Computed values

DFT-PBEsol predicts that ordered MgS0.25Se0.5Te0.25 (C222, no. 21) has a volume of 26.8 Å³/atom.